Crystal  Symmetry  Case  Method  Remark  Result
Au2 Ba1 Si1 Te4  I222, No. 23  -  r²SCAN+rVV10  -  average on-site harmonic force constant for barium 42 N/m; average on-site harmonic force constant for gold 82 N/m; average on-site harmonic force constant for silicon 181 N/m; average on-site harmonic force constant for tellurium 110 N/m
Ba2 O5 Y2  C2/m, No. 12  at a temperature of 600 K  r2SCAN meta-GGA  -  a-axis lattice thermal conductivity of a single 100 nm grain 2.0 W/(m K); lattice contribution to the thermal conductivity along b within one grain of size 100 nm 2.1 W/(m K); phonon thermal conductivity in the c direction inside one 100 nm grain 1.6 W/(m K)
Al1 Ga2 O6 V1  C2/c, No. 15  -  r²SCAN+U and HSE06  -  static dielectric constant κ 9.9
Cu3 O8 P2  P-1, No. 2  -  r2SCAN meta-GGA  -  average on-site harmonic force constant for copper 201 N/m; average on-site harmonic force constant for phosphorus 943 N/m; average on-site harmonic force constant for oxygen 343 N/m
Nb1 O8 Sc1 Si2  I-4m2, No. 119  -  r2SCAN meta-GGA  -  specific heat at constant volume at 298 K 0.610 J/g·K
kermesite (Sb2OS2)  -  n-type carriers  r²SCAN+SOC  -  Seebeck coefficient at 600 K and a carrier concentration of 1e+18 cm⁻³ -602 μV/K; Seebeck coefficient at 600 K and a carrier concentration of 1e+19 cm⁻³ -404 μV/K; Seebeck coefficient at 600 K and a carrier concentration of 1e+20 cm⁻³ -209 μV/K; Seebeck coefficient at 600 K and a carrier concentration of 1e+21 cm⁻³ -27 μV/K
NZP-type RbZr2(PO4)3  -  -  r2SCAN meta-GGA  -  hole Fröhlich coupling constant 5.79; mean polar LO phonon energy 69 meV
Cs2CoCl4  Pnma  -  r²SCAN+U+rVV10 and HSE06  -  highest polar LO phonon frequency 338 cm-1
In1 Pd5 Se1  P4/mmm, No. 123  -  r2SCAN meta-GGA  -  ħω_p 3.4 eV; rms Fermi velocity √⟨v_F²⟩ 0.38 ×10⁶ m/s; N(E_F) for both spins 0.52 per eV per atom; λ 0.35; transport e-ph coupling strength (λ_tr) 0.35; phonon energy ħω where cumulative λ_tr(ω) reaches λ_tr/2 13 meV
Al1 H6 K2 Li1  R-3m, No. 166  -  r2SCAN meta-GGA  -  per-axis rms displacement of K atoms from equilibrium at 0 K 0.061 angstrom; per-axis rms displacement of Li atoms from equilibrium at 0 K 0.093 angstrom; per-axis rms displacement of Al atoms from equilibrium at 0 K 0.055 angstrom; per-axis rms displacement of H atoms from equilibrium at 0 K 0.144 angstrom
2H-NbSe2  P63/mmc  -  r²SCAN+rVV10  without LO-TO splitting  maximum zone-center phonon frequency (no LO-TO splitting) 300 cm-1
Mg3 Nb2 O8  C2/m, No. 12  valence-band holes  HSE06+SOC  -  Seebeck coefficient at 600 K and a carrier concentration of 1e+18 cm⁻³ 801 μV/K; Seebeck coefficient at 600 K and a carrier concentration of 1e+19 cm⁻³ 603 μV/K; Seebeck coefficient at 600 K and a carrier concentration of 1e+20 cm⁻³ 404 μV/K; Seebeck coefficient at 600 K and a carrier concentration of 1e+21 cm⁻³ 204 μV/K
Ca1 O9 Ti4  P4/n, No. 85  n-type carriers  HSE06+SOC  -  maximum PF/τ at 300 K 12 ×10¹⁰ W/(m K² s); maximum PF/τ at 600 K 23 ×10¹⁰ W/(m K² s); maximum PF/τ at 900 K 31 ×10¹⁰ W/(m K² s)
W2MoSe4S2  P3m1  -  r²SCAN and r²SCAN+rVV10  -  electronic dielectric constant 11.2; ionic dielectric constant 0.15; n 3.35; birefringence δ 1.451; below-bandgap Fresnel reflectance 0.292; electronic polarizability α_e 33.8 Å³ per formula unit
Ba2 Bi1 P1 Zn1  P21/m, No. 11  -  r²SCAN and r²SCAN+rVV10  -  electronic dielectric constant 10.4; ionic dielectric constant 8.67; n 3.23; birefringence δ 0.970; below-bandgap Fresnel reflectance 0.278; electronic polarizability α_e 31.3 Å³ per formula unit
B4 Cu1 O10 Tm2  P21/c, No. 14  at a temperature of 300 K  r2SCAN meta-GGA  -  50% thermal conductivity accumulation frequency 65 cm-1; 90% thermal conductivity accumulation frequency 298 cm-1